{"formula": "amorphous InGaZnO4 (cooled at 270 K/ps)", "case": "Zn atom (bonded to 4 O at 1.89 to 2.14 Å), defect-free, quenched sample 2", "xc": "LAK on r²SCAN geometries", "remark": "such values missed their lab check; a learned potential made the glass", "electric quadrupole interaction constant C_Q(⁶⁷Zn) [MHz]": 26.3}